{"formula": "the reaction MoCp(CO)2* → MoCp(CO)* + CO* on Mo(110)", "xc": "harmonic transition-state theory on RPBE//rev-vdW-DF2", "remark": "close to its periodic image, so may depend on the cell's size", "log10 of the reverse reaction rate per site in s⁻¹ at unit coverages and 300 °C": 13.1}